[HSE06-D3(BJ)//r2SCAN+rVV10] hydroxylated α-cristobalite SiO2(101) (4.9 OH/nm², single silanols), etch step (*CH2)SiF3 + HF(g) + H2O(g) → *CH3 + H2O(g) + SiF4(g) (HF breaking the last Si-C back bond, with H2O as the proton's relay), 1.63 nm² surface cell: calculated initial thin-slab band gap including surface states = 7.75 eV, pre-reaction highest occupied energy level of the slab with respect to vacuum = -9.18 eV, E_LUMO − E_vac of the slab before reaction = -1.43 eV, calculated E_gap (thin slab, incl. surface states, TS) = 7.62 eV, calculated Eg (thin slab with surface states, after the step, any gaseous product desorbed) = 7.57 eV, E_HOMO − E_vac of the slab (after the step, any gaseous product desorbed) = -8.84 eV
[HSE06-D3(BJ)//r2SCAN+rVV10] β-Si3N4(0001) (NH2: 6.0/nm², NH: 6.0/nm²), reaction N-H* + SiH3(NEt2) → N-SiH3* + HNEt2 (first ligand exchange), 1.50 nm² supercell: calculated band gap of the thin slab before the reaction step (surface states included) = 4.14 eV, vacuum-aligned highest occupied eigenvalue of the initial slab = -4.87 eV, vacuum-referenced LUMO level of the slab prior to the reaction = -0.73 eV, calculated energy gap of the thin slab including surface states at the reaction's saddle point = 4.19 eV, calculated thin-slab Eg including surface states after reaction and desorption of any gaseous byproduct = 4.34 eV, E_HOMO − E_vac of the slab after the reaction step with any gaseous product removed = -5.15 eV